{"compound": "BaSr4Al9", "space_group": "R-3m", "method": "PET-MAD-S 1.6 (machine-learned potential)", "bulk modulus B0 [GPa]": 44}
{"compound": "Lu₄Al₃GaO₁₂", "space_group": "R3, no. 146", "method": "MACE-MPA-0 (machine-learned potential)", "bulk modulus B0 [GPa]": 185}
{"compound": "W₃S₄Se₂", "space_group": "Cm, no. 8", "method": "PET-MAD-S 1.6+D3(BJ) (machine-learned potential)", "bulk modulus B0 [GPa]": 59}
{"compound": "SeS", "space_group": "P4/mmm, no. 123", "method": "AM05", "bulk modulus B0 [GPa]": 59}
{"compound": "PtPd₃Si₃Ge", "space_group": "Cc, no. 9", "method": "PET-OMat-S (machine-learned potential)", "bulk modulus B0 [GPa]": 144}
{"compound": "Ge2SnSiO8", "space_group": "Pmmm", "method": "DFT (PBEsol)", "bulk modulus B0 [GPa]": 232}
{"compound": "Cd₂SeS", "space_group": "P-4m2, no. 115", "method": "DFT (r2SCAN)", "bulk modulus B0 [GPa]": 57}
{"compound": "TlInHfZrO₆", "space_group": "Cm, no. 8", "method": "MACE-MPA-0 (machine-learned potential)", "bulk modulus B0 [GPa]": 44}
{"compound": "Zn₄SSeTe₂", "space_group": "Cm, no. 8", "method": "SevenNet-l3i5 (machine-learned potential)", "bulk modulus B0 [GPa]": 53}
{"compound": "LaNiBP", "space_group": "P4/nmm, no. 129", "method": "MACE-MPA-0 (machine-learned potential)", "bulk modulus B0 [GPa]": 100}
{"compound": "Ga₅AlN₆", "space_group": "R3, no. 146", "method": "DFT (PBE)", "bulk modulus B0 [GPa]": 176}
{"compound": "Ta₃NbS₈", "space_group": "P-3m1, no. 164", "method": "rVV10", "bulk modulus B0 [GPa]": 47}
{"compound": "TiNbGe₄", "space_group": "F222, no. 22", "method": "PET-OMat-S (machine-learned potential)", "bulk modulus B0 [GPa]": 125}
{"compound": "Pb₃SnSeTe₃", "space_group": "P4/mmm, no. 123", "method": "DFT (PBE)", "bulk modulus B0 [GPa]": 40}
{"compound": "Li₄Mg", "space_group": "C2/m, no. 12", "method": "SevenNet-0 (machine-learned potential)", "bulk modulus B0 [GPa]": 18}
{"compound": "PbSbAsO₆", "space_group": "P312, no. 149", "method": "MACE-MPA-0 (machine-learned potential)", "bulk modulus B0 [GPa]": 99}
{"compound": "Hf₈BN₃O₄", "space_group": "R-3m, no. 166", "method": "MACE-MPA-0 (machine-learned potential)", "bulk modulus B0 [GPa]": 214}
{"compound": "PtAu", "space_group": "P4/mmm, no. 123", "method": "r2SCAN+D3(BJ)", "bulk modulus B0 [GPa]": 221}
{"compound": "W₂S₅O", "space_group": "I4/mmm, no. 139", "method": "PET-OMAD-S (machine-learned potential)", "bulk modulus B0 [GPa]": 117}
{"compound": "Zn₆TeSO₄", "space_group": "Cm, no. 8", "method": "MACE-MPA-0 (machine-learned potential)", "bulk modulus B0 [GPa]": 88}
{"compound": "In₃P₂Sb", "space_group": "I-4m2, no. 119", "method": "PET-OMAD-S (machine-learned potential)", "bulk modulus B0 [GPa]": 54}
{"compound": "In₂AlGa₃Sb₂As₄", "space_group": "C2, no. 5", "method": "PET-OMAD-S+D3(BJ) (machine-learned potential)", "bulk modulus B0 [GPa]": 60}
{"compound": "Fe₃PtNi₈", "space_group": "Pmmm, no. 47", "method": "MACE-MPA-0 (machine-learned potential)", "bulk modulus B0 [GPa]": 215}
{"compound": "Si₅C₃", "space_group": "P-43m, no. 215", "method": "r2SCAN+rVV10", "bulk modulus B0 [GPa]": 171}
{"compound": "MnFe₂", "space_group": "P-3m1, no. 164", "method": "MEAM (force field)", "bulk modulus B0 [GPa]": 147}
{"compound": "Al2Ga2CO4", "space_group": "Cc", "method": "MACE-MPA-0 (machine-learned potential)", "bulk modulus B0 [GPa]": 96}
{"compound": "GeSi3C3Sn", "space_group": "P3m1", "method": "PET-OMAD-S (machine-learned potential)", "bulk modulus B0 [GPa]": 138}
{"compound": "GaAl₂AsSb₂", "space_group": "P3m1, no. 156", "method": "DFT (PBE)", "bulk modulus B0 [GPa]": 52}
{"compound": "Ta₂WMo", "space_group": "Immm, no. 71", "method": "SevenNet-0 (machine-learned potential)", "bulk modulus B0 [GPa]": 243}
{"compound": "Cs4I3Br", "space_group": "Im-3m", "method": "DFT (PBE)", "bulk modulus B0 [GPa]": 10}
{"compound": "Ta₂Nb₂AsP₃", "space_group": "Pmm2, no. 25", "method": "PET-MAD-S 1.6 (machine-learned potential)", "bulk modulus B0 [GPa]": 169}
{"compound": "HfZr₂Ti₂N₅", "space_group": "I4/mmm, no. 139", "method": "PET-MAD-S 1.6 (machine-learned potential)", "bulk modulus B0 [GPa]": 225}